Crystal & Case & Functional & Remark & ZPVE [eV] \\
\hline
gaseous WCp(CO)2 & name: dicarbonyl(cyclopentadienyl)tungsten & ωB97X-D3(BJ) & a ground state's spin is unsure & 2.777 \\